{"formula": "rutile-type calcium dibromide", "xc": "HSE06@PBE", "calculated band gap [eV]": 5.69}